## Mo6IrCu (#200), neutral Va(Mo) center, 32-atom cell, from the pure elements
PBEsol results
formation energy: 2.59 eV

## NbFeIrAl (F-43m), (110) surface, 4.3 Å film
r²SCAN+rVV10 results
net magnetic moment: 0.35 μB/atom

## tetragonal silver indium sulfide, W(In) center, 1 in 8
vdW-DF-cx results
remark: doubtful: it includes the strain energy of another functional's geometry
substitution energy: 2.47 eV

## copper indium telluride (#122), Zr(Cu) center, 1 in 8
r2SCAN results
remark: doubtful: the moment doesn't fit the electron count, so bands are partly filled on this k-mesh
net spin moment of the cell: 1.501 μB
largest spin moment on one atom: 0.798 μB

## wolframite-type ScNbO4 (P2/c)
r2SCAN results
volume: 11.6 Å³/atom

## RbAlC2O6 (#148), Cd(Al) center, 1 in 4
HLE17 results
net spin moment of the cell: 1 μB
largest spin moment on one atom: 0.076 μB

## Pt8Ag (I4/mmm), (100) surface, 15.1 Å film
PBEsol results
surface energy: 2.10 J/m2

## Sb4As2S3Se6 (P-1)
HSE06+D3(BJ) results
median energy of the optical transitions: 2.826 eV

## cesium nonachlorodibismuthate (#150), (10-11) facet, 10.8 Å film
MS0 results
remark: doubtful: it includes the strain energy of another functional's geometry
surface energy: 0.12 J/m2

## Hf3NbC2Si2 (#156), (11-20) facet, 6.4 Å film
optB88-vdW results
work function: 3.63 eV

## AuIn2 (Fm-3m)
WC results
density of states within about 0.4 eV of the Fermi level: 0.345 states/eV per atom

## SrAgSi (P63/mmc), neutral Ag vacancy, 24-atom cell, from the pure elements
r²SCAN+rVV10+SOC results
remark: doubtful: it includes the strain energy of another functional's geometry
formation energy: 1.44 eV